DFT (r2SCAN) gives an In atom (bonded to 6 O; 2.75 Å from the defect) at interstitial H (charge +1; as a hydroxyl; nearest metals Zn at 2.4 Å, In at 2.7 Å, In at 2.9 Å, In at 2.9 Å and In at 2.9 Å) in amorphous mixed oxide of indium, gallium and zinc in the atomic proportions 5:1:3 (remark: such values missed their lab check, which had only other elements; a learned potential made the glass; includes a lasting rearrangement of the glass) a ¹¹⁵In nuclear quadrupole coupling constant (C_Q) of 247 MHz and an asymmetry parameter of the nuclear quadrupole interaction of 0.31.

DFT (PBEsol) predicts that wurtzite GaN with Sc on 33.3% of the cation sites, with the dopants filling adjacent basal planes in turn (stress-free, Ga32Sc16N48 cell) (remark: not checked against measurements) has a longitudinal acoustic velocity along c (open circuit) of 7.45 km/s.

optB88-vdW//rev-vdW-DF2 gives the reaction (Cp)* → CHCHCHCHCH* on Rh(111) precovered with 9.9 O per nm² (surface cell area 1.01 nm²) (remark: the same calculation in rev-vdW-DF2 missed its lab check on clean surfaces' barriers; the layer rearranges into a higher form than its reference, and a lower one may exist; the search may have missed a lower arrangement of the layer) an intrinsic activation energy of the surface step, from the adsorbed reactant of 1.74 eV, a reverse activation barrier from the adsorbed product of 0.19 eV and a transition-state destabilization relative to the clean surface, both energies referenced to the gas (positive = less stable) of 1.85 eV.

ωB97M-V/SMD//B3LYP-D4 gives the aqueous Si-Si bond oxidation reaction Si(SiH3)(OH)2-SiH3 + H2O2 (cluster model of silicon) (3 additional explicit water molecules, 1 M etchant, stepwise oxidation, alternative to the lowest pathway found) (remark: this method missed its lab check) a Δ‡G at 25 °C (greatest increase from the reactants or any preceding local minimum) of 96.7 kJ mol⁻¹.